First-principles data

According to r2SCAN meta-GGA, the (11-20) face of rhombohedral C3Si5 [R3m, rhombohedral] (7.9 Å thick) (remark: doubtful: it includes the strain energy of another functional's geometry) has a γ_surf of 1.57 J m-2. At the DFT (PBE) level, a neutral As vacancy in CuPt-ordered Ga2AsSb [R3m] (28-atom cell, from the pure elements) (remark: doubtful: it includes the strain energy of another functional's geometry) shows an energy of formation of 2.04 eV. According to DFT (PBE), the (100) face of orthorhombic CdMnS2 [Pmn2_1, orthorhombic] (6.1 Å thick) has a total magnetic moment per atom of 1.25 μB per atom. According to DFT (PBEsol), the (010) face of orthorhombic B2NbTa [Amm2, orthorhombic] (6.5 Å thick) has a γ_surf of 4.34 J m-2. At the PET-MAD-S 1.6 (machine-learned potential) level, the neutral point defect Si_Cr in A15 trichromium silicide (supercell size: 32 atoms, chemical potential limit: Si-rich) shows an energy of formation of 0.69 eV. At the AM05 level, an atomically thin sheet of bismuth telluride shows an electron affinity χ of 4.25 eV. According to DFT-LDA, the (010) face of orthorhombic AsCeRh [Pnma, orthorhombic] (6.5 Å thick) has a γ_surf of 1.51 J m-2. According to PBE+D3(BJ), CuAu-ordered AsGa2P has a G_VRH of 45.64 GPa, a VRH Young's modulus of 114.4 GPa, a ν (Hill average) of 0.254, a polycrystalline P-wave velocity of 5.448 km/s, a shear sound speed (polycrystalline) of 3.130 km/s and an elastic Debye temperature θ_D of 370.2 K. According to DFT-LDA, the (110) surface of VMn [Pm-3m] (6.0 Å film) (remark: doubtful) has a density of states N(E) averaged over approximately E_F ± 0.2 eV of 1.179 states/eV per atom. At the DFT (PBEsol) level, Hg substituting for In (next to 4 Sb) in In3PSb2 [P3m1] (1 in 12) shows a substitution energy E_sub of 0.51 eV. According to DFT (PBEsol), the (11-20) surface of B3N2P [P3m1] (6.9 Å film) has a γ_surf of 0.74 J m-2. According to rigid-ion Morse (force field), triclinic Ge2Mg4O12SiSn [P1, triclinic] has a cell volume per atom of 11.2 A^3/atom.